First-principles data

Formula; Symmetry; Functional; Remark; Formation energy referenced to the P2/m phases of SbTe5 and SbSe5 [meV atom⁻¹]
SbTe3Se2; #6; DFT (LDA); doubtful: the cell and its end members may not have kept one structure; -16.41
SbTe2Se3; #6; r2SCAN+SOC; doubtful: the cell and its end members may not have kept one structure; -40.44